First-principles data

Q: What does hybrid DFT (HSE06) give for model 2 of an O vacancy with added 2 H near the a-SiO2/a-InGaZnO4 interface (a-SiO2 side of interface 1, d = 5.7 Å) (remark: one site in one model; a metastable level; the passivant doesn't stay bonded at the defect; includes a wider rearrangement of the stack; its depth differs with its charge; this method missed its lab check)?
A: The E(+4/+2) − EV, with EV of amorphous InGaZnO4 is 1.97 eV.

Task: estimate the TASK result for O vacancy decorated with 2 H atoms near the amorphous Al2O3/amorphous InGaZnO4 interface (a-Al2O3 side of interface 1, d = 1.2 Å) (remark: one site in one model; the passivant doesn't stay bonded at the defect; includes a wider rearrangement of the stack; an unsure charge correction; its depth differs with its charge; the same calculation in HSE06 missed its lab check).
Answer: E(+4/+2) − EV, with EV of amorphous InGaZnO4 1.73 eV

Q: What does hybrid DFT (HSE06) give for near-interfacial V_O in an amorphous HfO2/InGaZnO4 bilayer, both layers amorphous (a-InGaZnO4 side, 5.2 Å from interface 2, local coordination 1 Ga + 2 In) (remark: one site in one model; one charge is only metastable; the glass itself may hold the carrier; includes a wider rearrangement of the stack; not converged with the cell's size; a lower structure may be missing; this method missed its lab check)?
A: The E(+2/+1) − EV, with EV of amorphous InGaZnO4 is 3.57 eV, the trap depth below the conduction band of amorphous InGaZnO4, +2/+1 transition is -0.95 eV, the E(+2/+1) − EV, with EV of amorphous HfO2 is 3.02 eV, the trap depth below the conduction band of amorphous HfO2, +2/+1 transition is 2.54 eV, the E(+2/0) − EV, with EV of amorphous InGaZnO4 is 2.73 eV and the trap depth below the conduction band of amorphous InGaZnO4, +2/0 transition is -0.11 eV.